* a bilayer of WSSe (Se-W-S from the bottom) on WSSe (S-W-Se from the bottom) in AbA AbA stacking, under a vertical pressure of 2 GPa, sites lettered from the bottom, anions in capitals: optB86b-vdW (remark: not checked against measurements; sensitive to the choice of valence shells) energy (enthalpy) relative to AbA BcB stacking 125.36 meV per unit cell, interlayer spacing between the facing atomic planes 3.574 Å